First-principles data

When InGeSe (R-3m, No. 166) is calculated with the study of doping limits (r²SCAN+rVV10, against HSE06's band edges), the n-type pinning energy below the CBM is -0.64 eV and the p-type doping limit relative to the valence band maximum is -0.57 eV.
We ran the study of doping limits (r²SCAN, against HSE06's band edges) on ZnCu2GeSe4 (I-4, No. 82) and found that its n-type pinning energy below the CBM is 0.41 eV and its p-type doping limit relative to the valence band maximum is 0.12 eV.
When Mg2SiSe4 (Pnma) is calculated with the study of doping limits (r²SCAN+rVV10, against HSE06's band edges), the n-type pinning energy below the CBM is 0.824 eV and the p-type doping limit relative to the valence band maximum is -0.05 eV.
When BeZnO2 (I-42d, No. 122) is calculated with the study of doping limits (r²SCAN, against HSE06's band edges), the n-type pinning energy below the CBM is 0.04 eV and the p-type doping limit relative to the valence band maximum is 0.48 eV.